First-principles data

1. UHg2 (P6/mmm), (11-20) surface, 5.1 Å film: DFT-PBEsol DOS within ~0.2 eV of E_F 2.255 states/eV per atom, degree of spin polarisation around E_F 54.79 %, maximum atom-resolved spin moment 2.687 μ_B
2. Au2Ag3, (0001) surface slab, about 12 Å thick ({111} on the underlying cubic axes), with Pd for the outermost Ag: DFT-r2SCAN DOS within ~0.2 eV of E_F 0.523 states/eV per atom
3. hexagonal Sc6ZnTe2 (P-62m, no. 189), (10-10) surface, 13.3 Å film: HISS DOS within ~0.2 eV of E_F 0.646 states/eV per atom
4. tetragonal Ta4NbC4 (I4/m, no. 87), (001) surface, 8.9 Å film: DFT (LDA) (remark: doubtful) DOS within ~0.2 eV of E_F 0.433 states/eV per atom
5. tetragonal YPt5Al2 (I4/mmm, no. 139), (100) surface, 6.1 Å film: DFT-HSE06 (remark: doubtful) DOS within ~0.2 eV of E_F 0.252 states/eV per atom
6. orthorhombic PtNi2 (Cmcm, no. 63): r2SCAN+rVV10 DOS within ~0.2 eV of E_F 1.113 states/eV per atom, degree of spin polarisation around E_F -76.02 %, maximum atom-resolved spin moment 0.894 μ_B
7. monoclinic Ba8AuIn2 (C2/m, no. 12), (110) surface, 11.2 Å film: DFT-HSE06 DOS within ~0.2 eV of E_F 0.919 states/eV per atom
8. hexagonal UOs2 (P63/mmc, no. 194), (10-10) surface, 14.0 Å film: DFT-PBEsol DOS within ~0.2 eV of E_F 2.017 states/eV per atom
9. ThSi2-type yttrium disilicide, (110) surface, 13.8 Å film: HISS DOS within ~0.2 eV of E_F 0.358 states/eV per atom
10. Pd4Te (P-421c), (001) surface, 11.5 Å film: r2SCAN+SOC DOS within ~0.2 eV of E_F 0.625 states/eV per atom
11. HfNb2Se6 (C2/m), sheet, 1 layer: HISS DOS within ~0.2 eV of E_F 0.333 states/eV per atom
12. tetragonal MnFe2Ni (P4mm, no. 99), (110) surface, 3.4 Å film: DFT-r2SCAN DOS within ~0.2 eV of E_F 0.839 states/eV per atom, degree of spin polarisation around E_F -66.15 %, maximum atom-resolved spin moment 3.905 μ_B
13. tetragonal Ti2Ga3 (P4/m, no. 83): DFT-r2SCAN DOS within ~0.2 eV of E_F 0.496 states/eV per atom
14. orthorhombic CaCuIn2 (Cmcm, no. 63), (010) surface, 10.6 Å film: DFT-PBEsol DOS within ~0.2 eV of E_F 0.369 states/eV per atom
15. Fe4Pt3Ni (P4/mmm), (110) surface, 9.4 Å film: DFT-HSE06 DOS within ~0.2 eV of E_F 0.352 states/eV per atom, degree of spin polarisation around E_F -37.28 %, maximum atom-resolved spin moment 3.572 μ_B
16. Rh8Pt (I4/mmm): DFT-r2SCAN DOS within ~0.2 eV of E_F 1.354 states/eV per atom